First-principles data

compound, space group, system, functional, remark, result
amorphous InGa₃Zn₂O₈ with an amorphous HfO₂ overlayer, -, O atom (bonded to 3 Hf at 2.05 to 2.30 Å; 2.6 Å from the defect's centre; 1.7 Å into the amorphous HfO2 from the interface) at an O vacancy (charge +2; 1.1 Å into the amorphous HfO2 from the interface) in a stack, hybrid DFT (HSE06), one small model of the interface; includes a wider rearrangement of the stack, ground-state O partial charge from intrinsic atomic orbitals -0.82 e
elementary step cyclo[CH₂CH₂CH₂CH₂CH₂]* → cyclo[CH₂CH₂CH₂CH₂CH]* + H* on D0₂₃-type ZrAl₃(110) with Al termination, -, -, harmonic transition-state theory on RPBE//rev-vdW-DF2, "the reactant is unbound in this method, so this means little", log10 of the rate constant of the forward reaction in s⁻¹ at 200 °C -1.9; log10 of the rate constant of the forward reaction in s⁻¹ at 300 °C 0.5; log10 of the rate constant of the forward reaction in s⁻¹ at 400 °C 2.2
bixbyite In2O3, Ia-3, "Mg on In's site next to a vacancy of In, on the In site with 6 O neighbours at a mean 2.18 Å and the In site with 6 O neighbours at a mean 2.19 Å, net spin 3 μB at charge +1 and 2 μB at charge 0", hybrid DFT (HSE06), the same atoms are lower as another defect; the host also self-traps holes; such energies were too low in their lab check, vertical hole photoionization energy of the defect in charge state +1 1.81 eV
ZrN, #225, "vacancy-mediated Bi diffusion, substitutional on the Zr site, paired with V_Zr", DFT (r2SCAN), -, "Q_B(Bi, TS) from Bader charge analysis 1.48 e; transition-state bismuth magnetic moment 0 μ_B; saddle-point relaxation volume 12.8 Å^3; d_min(Bi-N) at the TS 2.28 Å"
zero-bias junction of FE Hf₀.₅Zr₀.₅O₂(001) (Pca2_1) with Ti-terminated TiN(111) on both sides, -, "8 cation planes thick, ordered alloy, rock-salt TiN strained to fit the film, abrupt single-domain model, polarization counted from cubic fluorite, with Ti in place of all the outermost cations at its top interface, at the bottom electrode", spin-polarized r2SCAN+rVV10 on geometries relaxed without spin, the same calculation in r2SCAN+rVV10 missed its lab check; sensitive to spin; electrons in the film probably pin an interface's barrier; includes any change in the interface's bonding, ferroelectric modulation of the electron barrier height (polarisation away from minus towards the electrode) 0.43 eV
otherwise clean 2×2-reconstructed InP(111)A, -, "reaction C2H5* → H* + C2H4(g) (β-hydride elimination; the group's β H atom goes to a surface P atom that is bonded to its site) at two bonded surface atoms (In-C2H5 and bare P), 1.80 nm² supercell", transition-state theory on r2SCAN+rVV10, not checked against measurements, base-10 logarithm of the barrier-crossing rate constant in s⁻¹ at 400 °C 4.8; base-10 logarithm of the barrier-crossing rate constant in s⁻¹ at 550 °C 6.3; base-10 logarithm of the barrier-crossing rate constant in s⁻¹ at 700 °C 7.3
decomposition step of surface-bound cyclic C(CH₂O)CHCHCHCH to cyclic C(CHO)CHCHCHCH plus adsorbed H on Rh(100), -, -, rev-vdW-DF2, -, "r(C···H) of the scissile bond in the transition structure 1.64 Å; ν_imag of the transition state (magnitude, slab frozen) 706 1/cm; net atomic Bader charges summed over the adsorbate in the transition state -0.51 e; change in forward activation energy on including zero-point energy -0.19 eV"
amorphous In-Ga-Zn oxide (In:Ga:Zn = 10:1:1), -, "O atom (bonded to 4 In; 2.63 Å from the defect) at interstitial H (charge +1; as a hydroxyl; nearest metals In at 2.8 Å, In at 2.9 Å, In at 2.9 Å, In at 3.0 Å and In at 3.0 Å)", HSE06 on r2SCAN geometries, such values missed their lab check; a learned potential made the glass; includes a lasting rearrangement of the glass, ¹⁷O quadrupole coupling constant (C_Q) 1.35 MHz
aqueous cleavage of the Si-N bond of Si(SiH3)2(NH2)-NHSiH3 (a cluster model of silicon-rich nitride) by F⁻, -, "3 added explicit waters, c(etchant) = 1 mol/L, along the associative path", ωB97M-V/C-PCM//B3LYP-D4, "this method missed its lab check; rough, as its top isn't a saddle; ωB97M-V's Si-N barriers are far below those from measured etch rates", ΔG‡ at 25 °C (maximum rise in G from the reactants or any prior minimum) 81.3 kJ mol⁻¹; log10 of the pseudo-first-order Eyring rate constant per bond in s⁻¹ at 25 °C and 1 mol/L etchant -1.5
the reaction N(CH3)2* → CH3NCH2* + H* on Ni/Si-terminated NiSi(010) (axes b < a < c), -, -, RPBE//rev-vdW-DF2, not checked against measurements, reaction energy for separately adsorbed reactants and products -0.48 eV
HfOF₂ (amorphous), -, "reaction Hf* + 4 F* + 3 Hacac(g) → Hf vacancy + HfF(acac)3(g) + 3 HF(g) at a top Hf atom (originally bonded to 6 F), 1.39 nm² supercell", RPBE//r2SCAN+rVV10, r2SCAN+rVV10 missed its lab check on which materials etch; one site of one small amorphous model, "overall reaction energy, normalized per atom removed 1.74 eV"
protonolysis reaction TaH(CH₃)₃Cl(g) + H₂(g) → TaH₂(CH₃)₃(g) + HCl(g), -, -, collision-limit rate theory on ωB97M-V//ωB97X-D3(BJ), "this method missed its lab check on rates; no saddle was found, and the real rate may be far lower", common logarithm of an upper bound on the second-order rate coefficient in cm³ molecule⁻¹ s⁻¹ at 100 °C in the infinite-pressure limit -30.3; common logarithm of an upper bound on the second-order rate coefficient in cm³ molecule⁻¹ s⁻¹ at 200 °C in the infinite-pressure limit -25.4; common logarithm of an upper bound on the second-order rate coefficient in cm³ molecule⁻¹ s⁻¹ at 300 °C in the infinite-pressure limit -22.3; common logarithm of an upper bound on the second-order rate coefficient in cm³ molecule⁻¹ s⁻¹ at 400 °C in the infinite-pressure limit -20.1
gas-phase abstraction Co(EtCp)2 + OH → Co(cyclo[C(CH2CH2)CHCHCHCH])(EtCp) + H2O, -, -, ωB97X-D3(BJ), -, "triplet-path activation entropy from the free reactants (298 K, 1 bar) -133.1 J/(mol K); zero-point energy contribution to the activation enthalpy relative to the separated reactants on the triplet pathway -6.5 kJ mol⁻¹"
a bilayer of WSiGeN4 (N-Si-N-W-N-Ge-N from the bottom) in AbBcBbA BaAcAaB stacking, -, "sites lettered from the bottom, anions in capitals", rev-vdW-DF2 with spin-orbit coupling, not checked against measurements, "valence-band maximum (VBM) energy referenced to the upper vacuum level, at a fraction 0.03 of the path from Γ to K -5.726 eV; fraction of the VBM state localized on layer 1 from the bottom 2 %; fraction of the VBM state localized on layer 2 from the bottom 98 %; K-point conduction-band minimum (CBM) measured from the upper-surface vacuum level -4.665 eV; layer 1 character of the conduction-band minimum (bottom layer = 1) 100 %; layer 2 character of the conduction-band minimum (bottom layer = 1) 0.00 %"
additional cobalt atom in the amorphous GeSe matrix, -, "charge state q = +2, lowest-energy site per supercell, averaged over supercells", DFT (r2SCAN), a learned potential made the glass, QTAIM charge of Co 0.31 e; spin moment of the whole cell (N↑ − N↓) 1 μ_B
bare rutile SnO2(110), -, "reaction Sn* + 2 In(CH3)3(g) → [2 In in Sn's place, with 2 CH3 adsorbed]* + Sn(CH3)4(g) at a top Sn atom (originally bonded to 5 O), 1.29 nm² cell", r2SCAN+rVV10, not checked against measurements; a state may be metastable; sensitive to the slab's thickness, conversion-step reaction energy (negative = exothermic) -4.40 eV
Ge-I, -, "pair made of substitutional S and substitutional Al, at the measured lattice, charge +1, atom: Al with 1 S at 2.44 Å and 3 Ge at 2.45 to 2.46 Å, part of the defect", PBEsol ΔSCF on r2SCAN geometries, "such values missed their lab check, which had only other elements; one k-point can split like atoms by about 0.3 eV; less sure, as charge may have moved towards the hole", Al 2p core-level shift with respect to Al_Ge in the -1 charge state 1.16 eV
β-Si₃N₄, #176, "pair made of Si-site Mg and Si-site Al, charge 0, spin 1/2, about C1 symmetry, nucleus: N with 3 Si at 1.72 to 1.74 Å, 2.75 Å from the atom with the most spin, mean of 2 alike", hybrid DFT (HSE06), -, N_p↑ − N_p↓ in the atom's PAW sphere 0.021 electrons
amorphous In-Ga-Zn oxide (In:Ga:Zn = 4:1:1), -, "Ga atom (bonded to 4 O; 3.73 Å from the defect) at an O vacancy holding one H (charge +1; as H on metal; the missing O was bonded to 2 In and 1 Ga; nearest metals Ga at 1.7 Å, In at 2.4 Å, In at 2.6 Å, In at 3.3 Å and In at 3.6 Å)", DFT (r2SCAN), such values missed their lab check; a learned potential made the glass, quadrupole interaction constant C_Q of the ⁷¹Ga nucleus 10.7 MHz; η_Q 0.74
amorphous Ga-Zn oxide (Ga:Zn = 1:1), -, "O atom (bonded to 1 Ga and 2 Zn; to 2 Ga and 1 Zn without the defect; 2.79 Å from the defect) at interstitial H (charge -1; as H on metal; nearest metals Ga at 1.6 Å, Ga at 2.5 Å, Zn at 2.7 Å, Ga at 2.8 Å and Zn at 3.0 Å)", DFT (r2SCAN), "not checked against measurements; a learned potential made the glass; usually not the lowest form at this charge; includes a lasting rearrangement of the glass; without the cell's charged background, about 0.2 eV higher per unit of positive charge; with the core hole its sign may differ", initial-state O 1s core-level binding energy shift relative to the O average in the defect-free film -0.63 eV; initial-state oxygen 1s core-electron binding energy minus that of the same atom without the defect -0.43 eV
cleavage of the Si–O bond in the Zr silicate model cluster SiF₃-OZr(OH)₃ by aqueous HF₂⁻, -, "3 added explicit waters, c(etchant) = 1 mol/L, along the associative path", ωB97M-V/SMD//B3LYP-D4, "this method missed its lab check; includes the metal's uptake of water; the metal may hold too few waters; forms with a further bridge, which can be much lower, were left out", Gibbs free energy change for forming the third intermediate (adduct) from the isolated reactants at 25 °C -91.7 kJ mol⁻¹; free energy of the Si–O bond-breaking transition state TS4 relative to the isolated reactants at 25 °C -36.0 kJ mol⁻¹; Gibbs free energy change from the separated reactants to the product complex at 25 °C -47.4 kJ mol⁻¹
monoclinic HfO₂, -, "pair made of Hf-site Ta and Hf-site Sn, lowest-energy configuration for each charge state", DD-r2SCAN, not checked against measurements, "lowest diagonal component of the elastic dipole tensor in its principal axes, for charge state -1 and a Fermi level at the valence band edge (positive if it swells the crystal) 9.9 eV; intermediate principal component of the defect elastic dipole in charge state -1, Fermi energy at the valence-band maximum, positive for a defect that expands the host 14.8 eV; highest principal component of the elastic dipole tensor, P_max (charge state -1, Fermi level at the valence band maximum, positive for expansion of the host) 17.1 eV"
adlayer of EtCp on Co/Si-terminated CoSi₂(110), -, supercell area of 1.21 nm², optB88-vdW//rev-vdW-DF2, not checked against measurements, "mean reaction energy per adsorbate for forming the adlayer from CH₄(g) and H₂(g), at 0.8 nm⁻² 6.07 eV; mean reaction energy per adsorbate for forming the adlayer from CH₄(g) and H₂(g), at 1.6 nm⁻² 6.11 eV; mean reaction energy per adsorbate for forming the adlayer from CH₄(g) and H₂(g), at 2.5 nm⁻² 6.10 eV; mean reaction energy per adsorbate for forming the adlayer from CH₄(g) and H₂(g), at 3.3 nm⁻² 6.41 eV; mean reaction energy per adsorbate for forming the adlayer from CH₄(g) and H₂(g), at 4.9 nm⁻² 6.70 eV"
"gas-phase reaction Al(CH₃CH(CH₃)O)(CH₃)₂ + F → Al(CH₃C(CH₃)O)(CH₃)₂ + HF, an abstraction", -, -, r2SCAN-D4//ωB97X-D3(BJ), -, ΔH_rxn at 298 K -192.4 kJ mol⁻¹
the aqueous oxidation of the Si-Si bond of Si(SiH3)F2-SiH3 (a cluster model of silicon) by H2O2, -, "no further explicit waters, etchant at 1 mol/L, one-step oxidation", DLPNO-CCSD(T)/CBS//B3LYP-D4 plus ωB97M-V/SMD solvation, "this method missed its lab check; a closed shell was kept, though an open one is lower", ΔG‡ at 25 °C (maximum rise in G from the reactants or any prior minimum) 115.6 kJ mol⁻¹; log10 of the pseudo-first-order Eyring rate constant per bond in s⁻¹ at 25 °C and 1 mol/L etchant -7.5
one additional N atom incorporated in an amorphous Ta₅₀Si₂₀N₃₀ matrix, -, "in one cell, at the most stable site, with nearby atoms Si 1.72, Ta 2.03, Ta 2.15, Ta 2.16 Å away, without zero-point energy", DFT (r2SCAN), not checked against measurements; a learned potential made the glass, "E_sol (most stable site, per atom, vs. N₂ gas) -1.13 eV"
reactant complex of the gas-phase oxidative addition Ir(Me-amd)(CO) + SiH2Cl2 → Ir(Me-amd)(SiH2Cl)Cl(CO), -, "singlet; Me-amd: N,N'-dimethylacetamidinate", ωB97X-D3(BJ), -, "S_rel (298 K, 1 bar, separated reactants as zero) -177.3 J/(mol K); net Hirshfeld charge on the first reactant moiety 0.08 e"
Zn on the Si site near the a-SiO₂/a-InGaZnO₄ heterointerface (interface model 2), -, "1.9 Å deep in the a-SiO₂ layer measured from interface 2, bonded to 4 O", hybrid DFT (HSE06), one site in one model; this method missed its lab check, "one third of the trace of the 17O hyperfine tensor A, atom with the most spin, charge state -1 -32.9 MHz"
wurtzite AlN, #186, "pair made of Al-site Ge and Al-site Be, q = +1, S = 1/2, approximately C1 symmetry", hybrid DFT (HSE06), -, net unpaired spin on all aluminum atoms combined 0.01 electrons; net unpaired spin on all beryllium atoms combined 0.01 electrons; net unpaired spin on all germanium atoms combined 0.00 electrons; net unpaired spin on all nitrogen atoms combined 0.99 electrons
ordered Ga₀.₈₇₅Al₀.₁₂₅As, #216, "Ti interstitial, chemically ordered alloy", DFT (r2SCAN), -, distance between Ti and its nearest neighbor Ga in the +2 charge state 2.64 Å; distance between Ti and its nearest neighbor Ga in the +1 charge state 2.60 Å
H interstitial near the interfaces of ZrO₂ on SiO₂ on Si(001), -, "depth 1.4 Å into a-ZrO₂ from the second SiO₂–ZrO₂ interface (interface 3), q = +1: 1 O neighbours, q = -1: 2 Zr neighbours", HISS, "one site in one model; one charge is only metastable; the H stays a proton, with its electrons on the stack's own atoms; the same calculation in HSE06 missed its lab check", thermodynamic charge-state transition energy (+1/0) from the top of the silicon valence band 1.51 eV
(101) surface of α-cristobalite SiO₂ with 4.9 Q³ silanols/nm², -, "gain peak (mostly the O-H stretch of OH bonded to Hf) in the infrared difference spectrum (after less before, reacting groups only, field normal to the surface, 20 cm-1 line width) of the step Hf-O-H* + Ti(OMe)4 → Hf-O-Ti(OMe)3* + MeOH (earlier: HfCl4 binds at O-H and loses Cl as HCl, then H2O replaces the grafted group's Cl with OH, releasing HCl (three times)), 1.6 nm² surface cell", r2SCAN+rVV10, such values missed their lab check in r2SCAN+rVV10; the product may have lower forms, harmonic vibrational wavenumber ν̃ 3892 1/cm